AM05 gives Ni (Fm-3m, no. 225) (spin-paired calculation) (remark: doubtful: it includes the strain energy of another functional's geometry) an energy with respect to the ferromagnetically initialized state of 50.36 meV per Ni atom.
PBE predicts that La2NiSnO6 (P2_1/c, no. 14) (spin-paired calculation) has an energy with respect to the ferromagnetically initialized state of 781.8 meV per Ni atom.
optB88-vdW predicts that Ni3SO6 (R3, no. 146) (spins antiparallel between neighbouring (10-10) planes) (remark: doubtful: it includes the strain energy of another functional's geometry) has an energy with respect to the ferromagnetically initialized state of -33.19 meV per Ni atom.
PBEsol predicts that NiPt (P3m1, no. 156) (spin-paired calculation) (remark: doubtful: it includes the strain energy of another functional's geometry) has an energy with respect to the ferromagnetically initialized state of 50.49 meV per Ni atom.
LDA (VWN) predicts that NiTa2O6 (P4_2/mnm, no. 136) (spins antiparallel between neighbouring (001) planes) (remark: doubtful: it includes the strain energy of another functional's geometry) has an energy with respect to the ferromagnetically initialized state of -4.54 meV per Ni atom.
LDA gives NaNiO2 (Cmcm, no. 63) (spins antiparallel between neighbouring (001) planes) (remark: doubtful: it includes the strain energy of another functional's geometry) an energy with respect to the ferromagnetically initialized state of -2.24 meV per Ni atom.
LDA predicts that spinel Ni2GeO4 (spin-paired calculation) (remark: doubtful: it includes the strain energy of another functional's geometry) has an energy with respect to the ferromagnetically initialized state of 427.2 meV per Ni atom.
r2SCAN predicts that Ni3TeO6 (R3, no. 146) (spin-paired calculation) has an energy with respect to the ferromagnetically initialized state of 1228 meV per Ni atom.